With transition-state theory on HSE06-D3(BJ)//r2SCAN+rVV10, we obtain for the reaction O-H* + O-SbCl2* → (O)2SbCl* + HCl (later ligand exchange; following O-H* + SbCl3 → O-SbCl2* + HCl; the grafted Sb is bonded to one O of the surface) on amorphous SiO2 with 4.1×10¹⁴ OH/cm² (surface cell area 1.45 nm²) (remark: r2SCAN+rVV10 missed its lab check on barriers; one patch of a glass that a learned potential made; this method's largest rise lies between other states) a log10 of the rate constant of crossing the barrier in s⁻¹ (100 °C) of 0.0, a log10 of the rate constant of crossing the barrier in s⁻¹ (200 °C) of 2.6, a log10 of the rate constant of crossing the barrier in s⁻¹ (300 °C) of 4.2 and a log10 of the rate constant of crossing the barrier in s⁻¹ (400 °C) of 5.4.